Calculated properties

* ReMo2TiS8 (space group P3m1, No. 156), on the lattice of ZrMo2ReS8: DFT-LDA (remark: doubtful) density of states within about 0.4 eV of the Fermi level 0.308 states/eV per atom
* ZnSn2Cd3O6 (space group P4mm, No. 99): r²SCAN density of states within about 0.4 eV of the Fermi level 0.048 states/eV per atom
* PtNi7Si8 (space group Cm), -1.5% uniaxial strain along [010]: GGA-PBE density of states within about 0.4 eV of the Fermi level 0.304 states/eV per atom, uniaxial stress, positive in tension -1.234 GPa
* Mo3WSe3Te5 (space group Pm, No. 6), +3% biaxial strain in the (001) plane, other dimensions held: GGA-PBE density of states within about 0.4 eV of the Fermi level 0.356 states/eV per atom
* V2ZrHfSi2Ge2 (space group Pmm2, No. 25), -2.25% uniaxial strain along [001], other dimensions held: GGA-PBEsol density of states within about 0.4 eV of the Fermi level 0.759 states/eV per atom, uniaxial stress, positive in tension -3.417 GPa
* Zr4SSe5Te2 (space group Pm, No. 6): r2SCAN+rVV10 density of states within about 0.4 eV of the Fermi level 0.343 states/eV per atom
* MoWGeSi3 (space group Pm, No. 6): GGA-PBEsol density of states within about 0.4 eV of the Fermi level 0.154 states/eV per atom
* C5Si7 (space group P3m1, No. 156), +3.6% shear strain between [1-100] and [0001]: GGA-PBE density of states within about 0.4 eV of the Fermi level 0.168 states/eV per atom, energy relative to the unstrained cell 4.636 meV/atom, shear stress 3.399 GPa